{"compound": "LaScIn6", "space_group": "P4/mmm", "system": "+1.2% biaxial strain in the (001) plane", "method": "DFT-PBEsol", "cell volume per atom [Å^3/atom]": 24.5}
{"compound": "VTaSe4", "space_group": "Cmmm", "method": "optB88-vdW", "total magnetic moment per atom [μB/atom]": 0.29}
{"compound": "HfZrSSe3", "space_group": "P3m1", "method": "PBE+D3(BJ)", "VRH shear modulus G [GPa]": 26.96, "Young's modulus E in the Hill approximation [GPa]": 65.19, "elastic stiffness constant C11 [GPa]": 120.9, "elastic stiffness constant C12 [GPa]": 23.96, "elastic stiffness constant C13 [GPa]": 9.47}
{"compound": "CdI2-type PdTe2", "method": "LDA (VWN)", "calculated band gap [eV]": 0.00, "measured": "band gap 0 eV (C6, a metal, no gap)"}
{"compound": "TiCu", "space_group": "Pmma", "method": "MACE-MPA-0 (machine-learned potential)", "remark": "without LO-TO splitting", "highest phonon wavenumber at q = 0 (without LO–TO splitting) [1/cm]": 233}
{"compound": "SnSSe", "space_group": "Cm", "system": "(001) plane strained biaxially by -1.6%", "method": "PBE+D3(BJ)", "cell volume per atom [Å^3/atom]": 23.7}
{"compound": "Cu2AlGaO4", "space_group": "P-3m1", "method": "DFT (r2SCAN)", "bulk modulus K [GPa]": 182}
{"compound": "Mg2SnGeO6", "space_group": "R3", "method": "DFT-PBEsol", "conduction-band effective mass [m₀]": 0.31}
{"compound": "Li2HfO3", "space_group": "C2/m", "system": "(001) plane strained biaxially by +1%", "method": "DFT-PBE", "cell volume per atom [Å^3/atom]": 11.1}
{"compound": "Ti2PtNiSi4", "space_group": "Pm", "method": "DFT-PBEsol", "electronic DOS in a window of about ±0.2 eV centered on the Fermi energy [states/eV per atom]": 0.310}
{"compound": "Bi2SSeTe", "system": "two-dimensional crystal, strained +0.75% along both in-plane axes", "method": "HSE03", "remark": "doubtful", "ionization energy [eV]": 6.27}
{"compound": "TiVO4", "space_group": "P21/c", "system": "-2.4% [100] uniaxial strain, lateral dimensions fixed", "method": "PET-OMat-S (machine-learned potential)", "strain energy E_s [meV atom⁻¹]": 6.425, "σ (uniaxial, tension positive) [GPa]": -8.298}